Simulation summary

- Ag2CdZr [I-4m2]: WC (remark: doubtful: it includes the strain energy of another functional's geometry) formation energy -0.1 eV/atom
- Cu2GeO3 [Cc]: DFT (LDA) (remark: doubtful: it includes the strain energy of another functional's geometry) formation energy -1.1 eV/atom